crystal & space group & system & functional & result \\
\hline
ReMo2S6 & Cm, #8 & two-dimensional crystal, layer count 1 & PBE+D3(BJ) & mean nearest-neighbour distance 2.383 Å; vertical distance between the top and bottom atoms 3.172 Å; unit-cell edge length a 3.141 Å; b-axis lattice constant 16.58 Å \\
WIrO5 & Amm2, #38 & - & DFT-r2SCAN & unit-cell edge length a 3.780 Å; b-axis lattice constant 3.930 Å; c lattice constant 12.39 Å \\